First-principles data

Crystal  Symmetry  Theory  Remark  Formation enthalpy [eV per atom]
rhombohedral Ca<sub>2</sub>PtNiO<sub>6</sub>  R-3  HSE06  doubtful: it includes the strain energy of another functional's geometry  -1.56